Calculations on the surface reaction CC(CF₃)O_ads → CF₃CO_ads + C_ads over Ru(0001) with RPBE//rev-vdW-DF2 yield an activation energy from the adsorbed reactant of 0.57 eV.